Simulation summary

| formula | symmetry | case | functional | remark | result |
|---|---|---|---|---|---|
| Mg3ZnO4 | R-3m | -3% biaxial strain in the (0001) plane | rigid-ion Morse (force field) | - | cell volume per atom 9.0 Å³ per atom |
| FePtNi₆ | P4/mmm | under biaxial strain of -4.5% in the (001) plane | DFT (PBEsol) | - | DOS near EF (about ±0.2 eV) 1.276 states/eV per atom; near-EF spin polarization -62.20 %; maximum spin magnetic moment on a single atom 2.750 Bohr magnetons; average in-plane normal stress (+ tensile, − compressive) -17.61 GPa |
| Ca₂Nb₂O₇ | Cmc2₁ | - | SCAN | doubtful | hole effective mass mh* harmonically averaged over directions 1.938 m0 |
| B2 NbRu | Pm-3m | - | DFT (PBEsol) | - | DOS near EF (about ±0.2 eV) 1.508 states/eV per atom; Fermi velocity averaged over the Fermi surface 3.238 10⁵ m/s |